the gas-phase reaction Sb(NiPr2)3 → Sb(NHiPr)(NiPr2)2 + propene by ωB97M(2)//PBE0-D3(BJ) (remark: not checked against measurements) => activation enthalpy at 298 K (one step) 266.3 kJ/mol
the gas-phase reaction SnCl3(NHtBu) → SnCl3(NH2) + Me2C=CH2 by PBE0-D3(BJ) (remark: not checked against measurements) => activation enthalpy at 298 K (one step) 256.3 kJ/mol, activation entropy at 298 K and 1 bar (one step) 16 J/(mol K)
gas-phase reaction Ru(EtCp)2 + Si(OH)(NH2)3 → Ru(OSi(NH2)3)(EtCp) + EtCpH, second reactant: a molecular model of a silanol on nitride; surface modeled: silicon nitride; EtCpH: 1-ethylcyclopentadiene by PW6B95-D3(BJ)//ωB97X-D3(BJ) (remark: not checked against measurements; the saddle lies below the separated products; another of the model's groups binds in the highest saddle, which may lie too low; part of the path wasn't followed, so the barrier may be higher) => activation enthalpy at 298 K (from separated reactants, singlet path) 169.1 kJ/mol
gas-phase oxidative addition CoCp(CO) + CH3CH2I → Co(C2H5)CpI(CO) by PW6B95-D3(BJ)//ωB97X-D3(BJ) (remark: the same calculation in ωB97M-V missed its lab check on activation energies; spin-contaminated; backside and radical paths weren't searched) => activation enthalpy at 298 K (from separated reactants, singlet path) 71.2 kJ/mol
gas-phase reaction Sr(iPr-amd)2 + H2O → Sr(OH)(iPr-amd) + HiPr-amd, iPr-amd: N,N'-diisopropylacetamidinato by PBE0-D3(BJ) (remark: not checked against measurements; the saddle lies below the separated products; the reactants first form a complex; the barrier from the reactants' complex may be much higher) => activation enthalpy at 298 K (one step, from separated reactants) -78.0 kJ/mol, activation entropy at 298 K and 1 bar (one step, from separated reactants) -166 J/(mol K)
the gas-phase oxidative addition Ni(CO)3 + SiH2Cl2 → Ni(SiH2Cl)Cl(CO)3 by PBE0-D3(BJ)//ωB97X-D3(BJ) (remark: the same calculation in ωB97M-V missed its lab check on activation energies) => activation enthalpy at 298 K (from separated reactants, singlet path) 97.9 kJ/mol
gas-phase reaction V(NtBu)(NMe2)3 → V(NtBu)H(NMe2)2 + MeN=CH2 by ωB97M-V//PBE0-D3(BJ) (remark: not checked against measurements) => activation enthalpy at 298 K (one step) 188.3 kJ/mol, Gibbs energy of activation at 298 K and 1 bar (one step) 193 kJ/mol, Gibbs energy of activation at 500 K and 1 bar (one step) 195 kJ/mol, Gibbs energy of activation at 700 K and 1 bar (one step) 197 kJ/mol
gas-phase reaction Al(CH3O)(CH3)2 → AlH(CH3)2 + HCHO by r2SCAN-D4//PBE0-D3(BJ) (remark: the same calculation in ωB97M-V missed its lab check on main-group barriers; the saddle lies below the separated products) => activation enthalpy at 298 K (one step) 183.5 kJ/mol
gas-phase abstraction Ir(MeCp)(chd) + NH2 → Ir(cyclo[CH2CHCHCHCHCH])(MeCp) + NH3, chd: 1,3-cyclohexadiene by ωB97M-V//ωB97X-D3(BJ) (remark: this method missed its lab check on activation energies) => activation enthalpy at 298 K (from separated reactants, doublet path) 14.5 kJ/mol
gas-phase reaction Si(OMe)4 → SiH(OMe)3 + HCHO by CCSD(T)//PBE0-D3(BJ) (remark: not checked against measurements) => activation enthalpy at 298 K (one step) 327.9 kJ/mol
gas-phase reaction As(OMe)3 + H2O → As(OH)(OMe)2 + MeOH by r2SCAN-D4//PBE0-D3(BJ) (remark: not checked against measurements; the barrier from the reactants' complex may be much higher) => activation enthalpy at 298 K (one step, from separated reactants) 82.8 kJ/mol
gas-phase reaction WO2I2 + NH3 → WO2I(NH2) + HI by ωB97M-V//PBE0-D3(BJ) (remark: not checked against measurements; the barrier from the reactants' complex may be much higher) => activation enthalpy at 298 K (one step, from separated reactants) 71.1 kJ/mol, Gibbs energy of activation at 298 K and 1 bar (one step, from separated reactants) 114 kJ/mol, Gibbs energy of activation at 500 K and 1 bar (one step, from separated reactants) 144 kJ/mol, Gibbs energy of activation at 700 K and 1 bar (one step, from separated reactants) 174 kJ/mol
gas-phase reaction Hf(CH3O)3Cp + SiF(OH)(OSiH3)2 → Hf(OSiF(OSiH3)2)(CH3O)2Cp + CH3OH, second reactant: a molecular model of a silanol beside a fluoride; surface modeled: silica by PW6B95-D3(BJ)//ωB97X-D3(BJ) (remark: not checked against measurements; the saddle lies below the separated products) => activation enthalpy at 298 K (from separated reactants, singlet path) -55.1 kJ/mol
the gas-phase addition MoO2Cl2 + Si2H6 → MoO(SiH3O)(SiH3)Cl2 by ωB97M-V//ωB97X-D3(BJ) (remark: not checked against measurements) => activation enthalpy at 298 K (from separated reactants, singlet path) 124.9 kJ/mol
gas-phase reaction ZrCl3(OMe) → ZrHCl3 + HCHO by r2SCAN-D4//PBE0-D3(BJ) (remark: not checked against measurements; the saddle lies below the separated products) => activation enthalpy at 298 K (one step) 255.1 kJ/mol
the gas-phase reaction TiCp(OMe)3 + SiH4 → TiCpH(OMe)2 + SiH3(OMe) by CCSD(T)//PBE0-D3(BJ) (remark: not checked against measurements) => activation enthalpy at 298 K (one step, from separated reactants) 42.5 kJ/mol
the gas-phase oxidative addition WCp2 + SiH4 → WH(SiH3)Cp2 by ωB97M-V//ωB97X-D3(BJ) (remark: this method missed its lab check on activation energies; spin-contaminated; strong spin-orbit coupling is left out) => activation enthalpy at 298 K (from separated reactants, singlet path) 29.9 kJ/mol
gas-phase reaction Al(N(CH3)2)I2 → AlHI2 + CH3NCH2 by RPBE//PBE0-D3(BJ) (remark: the same calculation in ωB97M-V missed its lab check on main-group barriers) => activation enthalpy at 298 K (one step) 145.4 kJ/mol
gas-phase reaction SiCl3OCH(CH2N(CH3)2)(CH3) → CH3N(CH3)CH2C(CH3)O + SiHCl3 by optB88-vdW//PBE0-D3(BJ) (remark: the same calculation in ωB97M-V missed its lab check on main-group barriers) => activation enthalpy at 298 K (one step) 227.4 kJ/mol
gas-phase reaction RuCp2 + H2O → RuCp(OH) + CpH by ωB97M(2)//PBE0-D3(BJ) (remark: not checked against measurements; the saddle lies below the separated products; the barrier from the reactants' complex may be much higher) => activation enthalpy at 298 K (one step, from separated reactants) 225.9 kJ/mol
gas-phase reaction SnCl3(NEtMe) → SnCl3(NHMe) + C2H4 by r2SCAN-D4//PBE0-D3(BJ) (remark: not checked against measurements) => activation enthalpy at 298 K (one step) 237.8 kJ/mol
gas-phase reaction Si(CH3)2(N(CH3)2)2 + Si(NH2)4 → Si(CH3)2(N(CH3)2)(NHSi(NH2)3) + HN(CH3)2, second reactant: a molecular model of an amino group; surface modeled: silicon nitride by ωB97M-V//ωB97X-D3(BJ) (remark: not checked against measurements) => activation enthalpy at 298 K (from separated reactants, singlet path) 130.6 kJ/mol
the gas-phase protolysis SiH(CH3)3 + HCOOH → SiH(CH3)2(OCHO) + CH4 by ωB97M-V//ωB97X-D3(BJ) (remark: this method missed its lab check on activation energies) => activation enthalpy at 298 K (from separated reactants, singlet path) 156.1 kJ/mol
the gas-phase reaction GeH4 + NH3 → GeH3(NH2) + H2 by ωB97M(2)//PBE0-D3(BJ) (remark: not checked against measurements; the barrier from the reactants' complex may be much higher) => activation enthalpy at 298 K (one step, from separated reactants) 218.3 kJ/mol
gas-phase reaction MoH2Cp2 + Si(OH)(NH2)3 → MoH(OSi(NH2)3)Cp2 + H2, second reactant: a molecular model of a silanol on nitride; surface modeled: silicon nitride by ωB97M-V//ωB97X-D3(BJ) (remark: not checked against measurements) => activation enthalpy at 298 K (from separated reactants, singlet path) 194.2 kJ/mol
gas-phase reaction Si(NMe2)4 + NH3 → Si(NH2)(NMe2)3 + HNMe2 by CCSD(T)//PBE0-D3(BJ) (remark: not checked against measurements; the barrier from the reactants' complex may be much higher) => activation enthalpy at 298 K (one step, from separated reactants) 152.9 kJ/mol
gas-phase ligand exchange Ru(acac)2(CO)2 + SiH2Cl2 → Ru(acac)Cl(CO)2 + SiH2ClOC(CH3)(CHC(CH3)(O)), acac: acetylacetonate by r2SCAN-D4//ωB97X-D3(BJ) (ωB97X-V for some structures) (remark: not checked against measurements) => activation enthalpy at 298 K (from separated reactants, singlet path) 91.0 kJ/mol
gas-phase reaction cyclo[CH(SiH3)CHCHCHCH] → CpH + SiH2 by ωB97M(2)//PBE0-D3(BJ) (remark: the same calculation in ωB97M-V missed its lab check on main-group barriers) => activation enthalpy at 298 K (one step) 291.7 kJ/mol
gas-phase reaction Al(CH3CH(CH2)CH3)2Br → AlH(CH3CH(CH2)CH3)Br + CH3C(CH2)CH3 by r2SCAN-D4//PBE0-D3(BJ) (remark: the same calculation in ωB97M-V missed its lab check on main-group barriers; the saddle lies below the separated products) => activation enthalpy at 298 K (one step) 90.7 kJ/mol
gas-phase reaction Si5H12 + HF → Si(SiH3)3F + SiH4 by ωB97M(2)//PBE0-D3(BJ) (remark: not checked against measurements; the barrier from the reactants' complex may be much higher) => activation enthalpy at 298 K (one step, from separated reactants) 169.9 kJ/mol
gas-phase reaction ZnH(NiPr2) → ZnH2 + iPrN=CMe2 by ωB97M-V//PBE0-D3(BJ) (remark: not checked against measurements) => activation enthalpy at 298 K (one step) 159.4 kJ/mol, Gibbs energy of activation at 298 K and 1 bar (one step) 161 kJ/mol, Gibbs energy of activation at 500 K and 1 bar (one step) 161 kJ/mol, Gibbs energy of activation at 700 K and 1 bar (one step) 160 kJ/mol
gas-phase reaction Zr(NEtMe)4 → Zr(NHMe)(NEtMe)3 + C2H4 by r2SCAN-D4//PBE0-D3(BJ) (remark: not checked against measurements) => activation enthalpy at 298 K (one step) 255.4 kJ/mol